When tetragonal YScIn₂N₄ (P4/mmm) is calculated with rSCAN, the theoretical minimum direct band gap is 0.503 eV.
We ran HSE06 on orthorhombic Li₃Lu₂ScPt₃Sn₃ (Imm2) and found that its theoretical minimum direct band gap is 1.082 eV.
We ran PET-OMAD-S+D3(BJ) (machine-learned potential) on triclinic Cu₂GaAlSeS₃ (P1) (remark: without LO-TO splitting) and found that its top zone-centre optical mode is 444 cm^-1.
We ran PET-OMat-S (machine-learned potential) on tetragonal CaMg₂Pt₃ (P4/mmm) (remark: without LO-TO splitting) and found that its top zone-centre optical mode is 300 cm^-1.